r2SCAN meta-GGA gives Gd$_{25}$Rh$_{53}$ (space group P-3m1, No. 164) a shear modulus of 61 GPa and a Young's modulus of 164 GPa.
DFT-LDA predicts that Co$_4$AgSb$_{12}$ (space group Im-3, No. 204) has a shear modulus of 55 GPa and a Young's modulus of 140 GPa.
r2SCAN meta-GGA gives RbCr$_3$O$_5$ (space group C2/m, No. 12) a shear modulus of 74 GPa and a Young's modulus of 185 GPa.
r2SCAN meta-GGA gives Ba$_2$Zn(BO$_3$)$_2$ (space group C2/m, No. 12) a shear modulus of 35 GPa and a Young's modulus of 90 GPa.
r2SCAN meta-GGA predicts that orthorhombic CaMnO$_3$ has a shear modulus of 114 GPa and a Young's modulus of 288 GPa.
DFT (PBEsol) gives NaRh$_5$In$_4$ (space group C2/m, No. 12) a shear modulus of 69 GPa and a Young's modulus of 180 GPa.
r2SCAN+rVV10 gives BaHgSe2 (space group Pmc21) a shear modulus of 17 GPa and a Young's modulus of 45 GPa.
r2SCAN meta-GGA gives LiSr2TaN3F (space group Pbca) a shear modulus of 49 GPa and a Young's modulus of 124 GPa.
r2SCAN meta-GGA predicts that CaIr (space group P6$_3$/mmc, No. 194) has a shear modulus of 38 GPa and a Young's modulus of 100 GPa.
r2SCAN+rVV10 predicts that Li$_2$Cd$_2$S$_3$ (space group R-3m, No. 166) has a shear modulus of 32 GPa and a Young's modulus of 82 GPa.
r2SCAN meta-GGA predicts that MgW$_2$N$_4$ (space group R-3m, No. 166) has a shear modulus of 225 GPa and a Young's modulus of 543 GPa.
r2SCAN meta-GGA gives Li$_3$OCl (space group Pm-3m, No. 221) a shear modulus of 44 GPa and a Young's modulus of 104 GPa.